{"formula": "Fe3Co3Pd2", "sg": "No. 69", "xc": "N12", "total magnetic moment per atom [Bohr magnetons per atom]": 1.68}
{"formula": "Ti5Hf", "sg": "Amm2", "xc": "PET-OMat-S (machine-learned potential)", "volume per atom [Å³ per atom]": 18.2}
{"formula": "YSc3In2N6", "sg": "No. 38", "case": "biaxial ε∥ = -2.4%, (001) plane", "xc": "rSCAN", "remark": "doubtful", "me* [m₀]": 0.39}
{"formula": "Ag2WBr6", "sg": "No. 148", "case": "biaxial ε∥ = +0.75%, (0001) plane", "xc": "r²SCAN+rVV10", "E(ε) − E(0) [meV per atom]": 0.386, "average of the two in-plane principal stresses (tension taken as positive) [GPa]": 0.374}